DFT results

When GeS (P4/nmm) is calculated with HSE06+SOC, the undoped Seebeck coefficient with scattering by density of states (600 K) is 499 μV/K and the undoped Seebeck coefficient with scattering by density of states (900 K) is 376 μV/K.